compound & space group & theory & result \\
\hline
Sc$_2$Pt$_2$Al$_3$Ge & Cm & r²SCAN & electrons per atom (filled shells, Sc 3d) 1.8; band centre from the Fermi level (filled shells, Sc 3d) -2.29 eV; electrons per atom (filled shells, Pt 5d) 9.0; band centre from the Fermi level (filled shells, Pt 5d) -4.46 eV; electrons per atom (filled shells, Al 3p) 2.3; band centre from the Fermi level (filled shells, Al 3p) -3.68 eV \\
cubic MgTiCo2 & Fm-3m & r²SCAN & interband ε2 (0.5 eV) 54; interband ε2 (0.75 eV) 34; interband ε2 (1 eV) 32; interband ε2 (1.25 eV) 27; interband ε2 (1.5 eV) 26; interband ε2 (2 eV) 22 \\
Ca2U2O7 & P-1 & r²SCAN+U & other spins edge below the valence band top 1.26 eV; other spins edge above the conduction band bottom 0.52 eV \\
Rb$_2$SbF$_5$ & Cmcm & r²SCAN & field gradient Vzz (Sb) -30.8 ×10²¹ V/m²; field gradient's asymmetry (Sb) 0.08; quadrupole coupling size (Sb) 404 MHz; highest NQR line (Sb) 121 MHz \\
BaMnPuSe$_4$ & P2$_1$/m & r²SCAN+rVV10 & mean Bader charge (Ba) 1.46 e; mean Bader charge (Mn) 1.01 e; mean Bader charge (Pu) 1.75 e; mean Bader charge (Se) -1.05 e \\
Ni$_5$SbAs & P4/mmm & r²SCAN & formation energy -0.17 eV per atom \\
Li$_2$ScInS$_4$ & P2/m & r²SCAN & mean electron effective mass 0.51 electron masses \\
C17H15N2O3P & P-1 & r²SCAN+rVV10 shifted to the HSE06 gap & refractive index at long wavelengths 1.79; electronic permittivity 3.20; refractive index at 589 nm 1.84; birefringence at long wavelengths 0.222; birefringence at 589 nm 0.241; Abbe number 22 \\